compound  space group  case  method  remark  result
Hf2TiZrO8  P-42m, tetragonal  -  DFT-PBEsol  -  crystal density 8.151 g/cm3; average nearest-neighbor distance 1.989 angstrom; lattice constant a 5.024 angstrom; c-axis lattice parameter 5.037 angstrom; mean separation ⟨d⟩ between hafnium and its 4 closest neighbors 2.077 angstrom; mean separation ⟨d⟩ between titanium and its 4 closest neighbors 1.860 angstrom
PtNiSi2  -  thin film exposing the (010) face, about 12 Å thick (on the ordered crystal's own axes)  DFT-PBE  -  lattice constant a 3.478 angstrom; unit-cell parameter b 5.407 angstrom; average nearest-neighbor distance 2.336 angstrom; separation of the outermost nuclei along the surface normal 10.42 angstrom
CsCl  -  thin film exposing the (110) face, about 14 Å thick, with I for the outermost Cl  DFT-PBE  -  ionization energy 5.05 eV
Pt2Si3  P63/mmc  (0001) surface, 6.1 Å film  revPBE+SOC  -  workfunction 4.11 eV
CdZnO2  P3m1, trigonal  N_O (next to 3 Cd and 1 Zn), under -2.4% of biaxial strain in the (0001) plane (on the ordered crystal's own axes), 5.56% N  DFT-PBE  -  calculated HOMO-LUMO gap 0.000 eV
CdHgS2  P3m1  (11-20) surface, 6.2 Å film  DFT-PBEsol  -  ionization energy 5.94 eV
Al2SeS  R3m, rhombohedral  freestanding sheet, 1 layer  DFT-PBEsol  doubtful  ionization energy 6.04 eV
MgCdZn4O6  Cm, monoclinic  -  DFT-PBE  -  crystal density 5.262 g/cm3; average nearest-neighbor distance 2.011 angstrom; lattice constant a 17.47 angstrom; unit-cell parameter b 3.332 angstrom; c-axis lattice parameter 5.360 angstrom; lattice parameter β (conventional cell) 90.30 °
Ge5Si2C  P3m1  neutral C-on-Si antisite (site 1 of 2), 32-atom cell  GFN1-xTB (tight binding)  -  DOS near E_F (about ±0.4 eV) 0.161 states/eV per atom
θ-CuGa2  -  -  DFT-r2SCAN  -  DOS near E_F (about ±0.4 eV) 0.217 states/eV per atom
HgZn2SeTe2  Imm2, orthorhombic  (100) face, 8.6 Å film  DFT-PBE  -  calculated E_gap 1.23 eV
Cd3Pr  Fm-3m, cubic  -  MACE-MPA-0 (machine-learned potential)  not the ground state  bulk elastic modulus 50 GPa